First-principles data

the Bethe-Salpeter equation for an X-ray absorption spectrum (on r2SCAN's bands) run on Cu₂GeS₂Se₂Zn (Pmn2₁, #31) (remark: at one of S's 2 sites) finished: Bethe–Salpeter S 1s photoabsorption cross section at the lowest-energy peak = 0.19 Mb
G0W0@r2SCAN run on K2PdO2 (Immm), start: r²SCAN finished: minimum over k of E_c(k) − E_v(k) in r2SCAN-based G0W0 = 3.90 eV, E_g,dir − E_g (G0W0 on r2SCAN) = 0.22 eV
DD-r2SCANH with spin-orbit coupling run on Ge₃Mg₂O₈ (P4₃32, #212) finished: computed E_g = 7.1 eV
r2SCAN's bands fitted to HSE06's (without spin-orbit coupling) run on ordered Hg₀.₂Cd₀.₈Te (R3m, #160), temperature: 600, bands: hse06, carriers: holes, doping: 19 finished: electronic gap of the bands employed (HSE06 hybrid functional) = 1.05 eV